First-principles data

- Cr2SeSCl2 in Pmm2, #25: HSE06 computed VBM–CBM gap 1.4 eV
- cadmium(II) sulfide in P6_3mc, #186: HSE06 computed VBM–CBM gap 2.2 eV [observed: CdS (zincblende, F-43m): band gap = 2.53 eV]
- C14H14IN3O2 in P-1, #2: HSE06 computed VBM–CBM gap 4.3 eV
- Sc4SiTe2Se in P2/m, #10: HSE06 computed VBM–CBM gap 0.0 eV